| Formula | Symmetry | Case | Method | Surface energy per unit area [J m⁻²] |
|---|---|---|---|---|
| NiFe | R-3m | (10-10) surface, 5.0 Å film | EAM (force field) | 1.83 |
| LaY3O6 | Cm | (010) surface, 7.3 Å film | DFT-PBEsol | 1.21 |